SnV2Ti [Ama2] / GGA-PBEsol / volume: 15.6 Å³ per atom